DFT results

crystal  symmetry  functional  result
monoclinic Ca<sub>2</sub>Au<sub>3</sub>Si  Cm  DFT-r2SCAN  enthalpy of formation -0.76 eV atom⁻¹
trigonal TlNiPuF<sub>6</sub>  P-31c  r2SCAN+U shifted to the HSE06 gap  refractive index for 589 nm light polarised normal to the c axis 1.57; refractive index n in the crystallographic c direction at λ = 589 nm 1.54
orthorhombic SrCa<sub>14</sub>Y  Amm2  DFT-r2SCAN  calculated VBM–CBM gap 0.00 eV
monoclinic PbTeF<sub>6</sub>  P2<sub>1</sub>/c  r2SCAN shifted to the HSE06 gap  long-wavelength refractive index 1.72; high-frequency relative permittivity 2.96; n(589 nm) 1.75; optical birefringence (λ → ∞) 0.066; Δn(589 nm) 0.072; Abbe number 39